Computed values

compound & symmetry & case & theory & result \\
\hline
Cd$_2$MgSe$_3$ & I$\bar{4}$m2, #119 & - & LDA & formation energy -0.77 eV/atom \\
ScAl2GaO6 & R3 & +3.38% shear strain between [1-100] and [0001] & PBEsol & mean electron effective mass 0.44 m_e \\